Computed values

Task: estimate the OFR2 result for HfTa2MoC3 (R3m) (remark: doubtful: it includes the strain energy of another functional's geometry).
Answer: E<sub>f</sub> -0.61 eV/atom

Task: estimate the rVV10 result for C substituting for S (4-fold site) in Bi2OS2 (P4/nmm) (25% C) (remark: doubtful: the result may have an error that comes from the set-up or the analysis).
Answer: average distance from the impurity site to the 4 nearest atoms 2.779 angstrom

Q: What does r2SCAN+D3(BJ) give for neutral interstitial oxygen in Ag2 Cl6 Rh1 (R-3) (36-atom cell, μi = μi(pure element))?
A: The formation enthalpy is 2.49 eV.

Q: What does r²SCAN give for a (110) slab of Y-Ni-Cu compound YNiCu (~9 Å thick, indexed on the ordered crystal's axes, outermost Cu replaced by Ag)?
A: The electronic DOS in a window of about ±0.2 eV centered on the Fermi energy is 0.591 states/eV per atom.